With DFT (r2SCAN), we obtain for the Er-Ni-Al compound Er₂Ni₂Al [#71] a reflectance at 450 nm of 51 %, a reflectance at 550 nm of 54 %, a reflectance at 633 nm of 57 % and a reflectance at 650 nm of 57 %.

Calculations on Sc₆Ge₂Te₃S [#12] with DFT (r2SCAN) yield a reflectance at 450 nm of 36 %, a reflectance at 550 nm of 37 %, a reflectance at 633 nm of 43 % and a reflectance at 650 nm of 43 %.

Calculations on Ce2TiReN6 [P21/c] with DFT (r2SCAN) yield a reflectance at 450 nm of 44 %, a reflectance at 550 nm of 47 %, a reflectance at 633 nm of 47 % and a reflectance at 650 nm of 47 %.

Calculations on SrScSn [P4/nmm] with DFT (r2SCAN) yield a reflectance at 450 nm of 42 %, a reflectance at 550 nm of 44 %, a reflectance at 633 nm of 44 % and a reflectance at 650 nm of 44 %.

Calculations on Ti₄NbN (titanium niobium nitride) [#15] with DFT (r2SCAN) yield a reflectance at 450 nm of 50 %, a reflectance at 550 nm of 53 %, a reflectance at 633 nm of 54 % and a reflectance at 650 nm of 55 %.

With DFT (r2SCAN), we obtain for the Hf-Mn-Co compound Hf₈MnCo₂ [#12] a reflectance at 450 nm of 55 %, a reflectance at 550 nm of 54 %, a reflectance at 633 nm of 55 % and a reflectance at 650 nm of 55 %.

Calculations on the W-Ru-Ir compound WRu₂Ir [#40] with DFT (r2SCAN) yield a reflectance at 450 nm of 62 %, a reflectance at 550 nm of 62 %, a reflectance at 633 nm of 60 % and a reflectance at 650 nm of 59 %.

With DFT (r2SCAN), we obtain for the Y-Ni-Sn compound YNiSn₃ [#107] a reflectance at 450 nm of 59 %, a reflectance at 550 nm of 63 %, a reflectance at 633 nm of 66 % and a reflectance at 650 nm of 65 %.

Calculations on the Ag-Au-Ga compound Ag₃Au₄Ga [#139] with DFT (r2SCAN) yield a reflectance at 450 nm of 54 %, a reflectance at 550 nm of 72 %, a reflectance at 633 nm of 82 % and a reflectance at 650 nm of 84 %.

With DFT (r2SCAN), we obtain for AgPd₅Se₈ (silver palladium selenide) [#216] a reflectance at 450 nm of 55 %, a reflectance at 550 nm of 54 %, a reflectance at 633 nm of 52 % and a reflectance at 650 nm of 52 %.

With DFT (r2SCAN), we obtain for the Mg-In-Sn compound MgIn₃Sn₄ [#123] a reflectance at 450 nm of 86 %, a reflectance at 550 nm of 85 %, a reflectance at 633 nm of 85 % and a reflectance at 650 nm of 85 %.

With DFT (r2SCAN), we obtain for Y₄AuSeS₂ [#10] a reflectance at 450 nm of 35 %, a reflectance at 550 nm of 43 %, a reflectance at 633 nm of 47 % and a reflectance at 650 nm of 48 %.

With DFT (r2SCAN), we obtain for the Mg-Pt-Zn compound Mg₂PtZn [#63] a reflectance at 450 nm of 63 %, a reflectance at 550 nm of 69 %, a reflectance at 633 nm of 66 % and a reflectance at 650 nm of 66 %.

Calculations on the Y-In-Al compound Y₅In₄Al [#123] with DFT (r2SCAN) yield a reflectance at 450 nm of 62 %, a reflectance at 550 nm of 60 %, a reflectance at 633 nm of 61 % and a reflectance at 650 nm of 61 %.

Calculations on AcCuSb₂ (actinium copper antimonide) [#129] with r2SCAN+rVV10 yield a reflectance at 450 nm of 46 %, a reflectance at 550 nm of 40 %, a reflectance at 633 nm of 40 % and a reflectance at 650 nm of 39 %.

With DFT (r2SCAN), we obtain for Hf2AuZn2 [P4/mbm] a reflectance at 450 nm of 47 %, a reflectance at 550 nm of 50 %, a reflectance at 633 nm of 48 % and a reflectance at 650 nm of 49 %.